DFT results

hydroxylated α-Al2O3(0001) (15.3 bridging OH/nm²), O atom (in C10H14IrO4; bonded to C and Ir; O-C 1.28 Å, O-Ir 1.99 Å; one of 2 alike) of the adsorbed product of the step O-H* + Ir(acac)3 → O-Ir(acac)2* + Hacac, coverage 0.73 per nm² by HSE06 ΔSCF on r2SCAN+rVV10 geometries (remark: not checked against measurements; the product may have lower forms) => core-level O 1s binding-energy shift (relative to O bonded to C and Ir in gaseous Ir(acac)3) -0.54 eV
amorphous InGaZnO4 generated with a cooling rate of 3 K/ps, O atom (neighbours Ga at 2.01 Å (which has 5 O), In at 2.06 Å (5 O), Zn at 2.10 Å (4 O), In at 2.19 Å (6 O); 3.85 Å from the defect) at interstitial H (charge -1; as H on metal; nearest metals In at 1.8 Å, Ga at 2.1 Å, Ga at 2.6 Å, Ga at 2.8 Å and Ga at 2.8 Å) by HSE06 ΔSCF on r2SCAN geometries (remark: not checked against measurements; a learned potential made the glass; usually not the lowest form at this charge; includes a lasting rearrangement of the glass; without the cell's charged background, about 0.2 eV higher per unit of positive charge) => ΔEB(O 1s) with respect to the pristine-film O average -0.06 eV
metal-insulator-metal stack (amorphous Ta2O5, TiN(001) electrodes, O excess of 5.2 atoms/nm²), O atom (bonded to 2 Ta at 1.86 to 1.92 Å with an angle of 154°; 4.0 Å into the amorphous Ta2O5 from the electrode's outer plane) in a stack by LAK ΔSCF on r2SCAN geometries (remark: atoms' shifts narrowly missed their lab check; one small model of the interface; the shift's zero is unsure by a few tenths of an eV) => O 1s peak shift toward higher binding energy from the average position in a-Ta2O5 at 3 to 5.5 Å from the metal surface -0.03 eV
amorphous indium gallium oxide with an atomic In:Ga ratio of 1:1, O atom (neighbours Ga at 1.92 Å (which has 4 O), In at 2.12 Å (5 O), In at 2.15 Å (5 O); 2.53 Å from the defect) at an O vacancy (charge 0; the missing O was bonded to 3 Ga; nearest metals Ga at 1.5 Å, Ga at 1.7 Å, Ga at 2.5 Å, In at 3.0 Å and Ga at 3.3 Å) by LAK ΔSCF on r2SCAN geometries (remark: not checked against measurements; a learned potential made the glass) => ΔEB(O 1s) with respect to the pristine-film O average -0.31 eV
HfO2/SiO2 on s-Si0.75Ge0.25(001) (pseudomorphic to Si), O atom (bonded to 2 Si at 1.61 to 1.65 Å with an angle of 148°; 2.2 Å from the defect's centre; 1.1 Å into the amorphous SiO2 from the Si0.75Ge0.25/SiO2 interface at the channel's upper face) at an O vacancy (charge 0; at the Si0.75Ge0.25/SiO2 interface at the channel's upper face) in a stack by HSE06 ΔSCF (remark: atoms' shifts narrowly missed their lab check; one small model of the interface; the alloy is an ordered stand-in) => EB(O 1s) − mean EB(O 1s, interior of defect-free a-SiO2 on the upper channel face) -0.60 eV
amorphous indium gallium oxide with an atomic In:Ga ratio of 2:1, O atom (neighbours Ga at 1.87 Å (which has 5 O), Ga at 1.99 Å (5 O), In at 2.08 Å (6 O); 2.54 Å from the defect) at interstitial H (charge -1; as H on metal; nearest metals In at 1.9 Å, In at 1.9 Å, Ga at 2.5 Å, Ga at 2.6 Å and In at 3.2 Å) by LAK ΔSCF on r2SCAN geometries (remark: not checked against measurements; a learned potential made the glass; usually not the lowest form at this charge; includes a lasting rearrangement of the glass; without the cell's charged background, about 0.2 eV higher per unit of positive charge) => ΔEB(O 1s) with respect to the pristine-film O average -0.51 eV
α-cristobalite SiO2(101) with 4.9 single silanols per nm², O atom (in Cl2OV; bonded to V; accepting an H bond from O) of the adsorbed product of the step O-H* + VOCl3 → O-VOCl2* + HCl, coverage 0.61 per nm² by PBEsol ΔSCF on r2SCAN+rVV10 geometries (remark: not checked against measurements; the product may have lower forms) => ΔBE(O 1s) vs. O bonded to V in VOCl3(g) -0.80 eV
amorphous indium gallium zinc oxide with an atomic ratio of In:Ga:Zn = 2:3:1, O atom (neighbours Ga at 1.94 Å (which has 5 O), Ga at 1.95 Å (5 O), Ga at 2.15 Å (5 O), In at 2.18 Å (5 O); 2.49 Å from the defect) at an O vacancy (charge 0; the missing O was bonded to 1 In and 2 Ga; nearest metals Ga at 1.5 Å, Ga at 1.5 Å, In at 2.3 Å, Ga at 2.7 Å and Ga at 3.5 Å) by HSE06 ΔSCF on r2SCAN geometries (remark: not checked against measurements; a learned potential made the glass) => ΔEB(O 1s) with respect to the pristine-film O average 0.19 eV
amorphous gallium zinc oxide with an atomic Ga:Zn ratio of 5:1, hydroxyl's O at interstitial H (charge -1; with two electrons trapped on metals) by LAK ΔSCF on r2SCAN geometries (remark: a learned potential made the glass; without the cell's charged background, about 0.2 eV higher per unit of positive charge; some sites may ionize in a larger cell; some sites include a lasting rearrangement of the glass; most sites are probably less stable than at charge +1) => average O 1s binding energy shift of 8 sites with respect to the O average in the defect-free film 1.08 eV, ΔBE(O 1s) relative to the O mean in the defect-free film (min of 8 sites) -0.06 eV, highest O 1s core-level shift among 8 sites, relative to the mean O 1s binding energy of the defect-free film 1.79 eV, average O 1s binding energy shift of the 4 O atoms coordinated by 2 Ga, with respect to the O average in the defect-free film 1.42 eV, O 1s XPS binding energy shift from the oxygen average of the defect-free film, mean of the 3 sites coordinated to 1 Ga and 1 Zn 0.39 eV
amorphous gallium zinc oxide with an atomic Ga:Zn ratio of 1:2, O atom (of a hydroxyl; neighbours Ga at 1.92 Å (which has 4 O), Zn at 1.98 Å (4 O); H at 0.969 Å; 0.97 Å from the defect) at interstitial H (charge -1; as a hydroxyl; nearest metals Ga at 2.3 Å, Zn at 2.4 Å, Ga at 2.7 Å, Ga at 2.8 Å and Zn at 2.9 Å) by LAK ΔSCF on r2SCAN geometries (remark: a learned potential made the glass; metals trap two of the electrons, and in HSE06 such forms are almost never as stable as charge +1; without the cell's charged background, about 0.2 eV higher per unit of positive charge) => ΔEB(O 1s) with respect to the pristine-film O average 1.72 eV
Mo(110) with one threefold-site O atom per two top-layer Mo atoms (2×1 periodicity), O atom (bonded to C, and to 2 Mo of the surface; O-C 1.19 Å, O-surface Mo 2.40 to 2.56 Å) of intact adsorbed Mo(CO)6, coverage 0.89 per nm² by PBEsol ΔSCF on r2SCAN+rVV10 geometries (remark: not checked against measurements; at best metastable, as a reacted form is lower) => O 1s binding energy plus the adsorbate-free surface's work function, minus the 1s binding energy of O bonded to C in gaseous hexacarbonylmolybdenum -1.90 eV
amorphous indium gallium zinc oxide with an atomic ratio of In:Ga:Zn = 5:1:3, O atom (neighbours Zn at 1.98 Å (which has 4 O), In at 2.14 Å (5 O), In at 2.20 Å (5 O), In at 2.27 Å (6 O); 2.69 Å from the defect) at an O vacancy holding one H (charge +1; as H on metal; the missing O was bonded to 3 In and 1 Ga; nearest metals Ga at 1.8 Å, In at 2.2 Å, In at 2.3 Å, In at 2.3 Å and In at 3.4 Å) by HSE06 ΔSCF on r2SCAN geometries (remark: not checked against measurements; a learned potential made the glass; without the cell's charged background, about 0.2 eV higher per unit of positive charge) => ΔEB(O 1s) with respect to the pristine-film O average 0.13 eV